First-principles data

| Crystal | Functional | Remark | Result |
|---|---|---|---|
| lone W adatom on biaxially stretched single-layer WSe2 (1.5% tensile strain) | r2SCAN+rVV10 | - | distance to the nearest Se atom (at the easiest hop's saddle) 2.70 Å; height above the clean surface's outermost atom (at the easiest hop's saddle) 2.12 Å; Bader charge (at the easiest hop's saddle) 0.30 e; magnitude of its Hirshfeld spin moment (at the easiest hop's saddle) 4.94 μB |
| single Al atom adsorbed on monolayer 1T-HfSe2 | r2SCAN+rVV10 | may depend on the cell and k-mesh | distance to the nearest Se atom (at its lowest site) 2.72 Å; height above the clean surface's outermost atom (at its lowest site) 1.67 Å; Bader charge (at its lowest site) 0.93 e; magnitude of its Hirshfeld spin moment (at its lowest site) 0.00 μB |